First-principles data

Within PBE+U, orthorhombic Ag₂MnOF₄ (space group Cmcm) is found to have a net magnetic moment of 0.54 μB/atom.

Within PBEsol, Co3Ni3Cd2N2 (space group Pmmm) (+4.5% uniaxial strain along [100], other dimensions held) is found to have a net magnetic moment of 0.37 μB/atom.

cubic TiNbCo₄ (space group F-43m) ((111) plane strained biaxially by +3.6%, remaining dimensions unchanged) was studied in PBEsol, where its net magnetic moment equals 0.30 μB/atom.

NbFe6Sn6 (space group P6/mmm) was studied in PBEsol, where its net magnetic moment equals 1.02 μB/atom.

orthorhombic Ba₂CaMn₃O₆ (space group Fmmm) was studied in PBE+U, where its net magnetic moment equals 0.00 μB/atom.

gamma′-Fe₄C ((001) in-plane biaxial strain of +3%) was studied in WC, where its net magnetic moment equals 1.72 μB/atom.

Within HSE06, orthorhombic vanadium monotelluride (VTe) (space group Cmcm) is found to have a net magnetic moment of 0.00 μB/atom.

trigonal MnFePtPd₉ (space group P3m1) was studied in PBE, where its net magnetic moment equals 0.85 μB/atom.